According to r2SCAN, delafossite SmCuO2 has a compression modulus of 123 GPa.
At the r2SCAN+rVV10 level, GaSiO3 (P1) shows a compression modulus of 31 GPa.
According to PBEsol, BaPt (P63/mmc) has a compression modulus of 58 GPa.
According to r2SCAN+rVV10, Mo3N2 (R-3m) has a compression modulus of 346 GPa.
According to r2SCAN, L21 Ni2CuSb has a compression modulus of 169 GPa.
According to r2SCAN+rVV10, Sc5SeS4 (R-3m) has a compression modulus of 105 GPa.
According to r2SCAN, ThPt4Ga6 (P-6m2) has a compression modulus of 154 GPa.
At the r2SCAN+rVV10 level, AgCuInGaTe4 (I-4) shows a compression modulus of 51 GPa.
According to r2SCAN, ThGaGe (I41md) (no spin) has a compression modulus of 87 GPa.
At the r2SCAN level, YAgPb (P-62m) shows a compression modulus of 73 GPa.
According to r2SCAN, HfV3C (Pnma) has a compression modulus of 202 GPa.
At the r2SCAN level, RbGd2Se6 (Immm) shows a compression modulus of 30 GPa.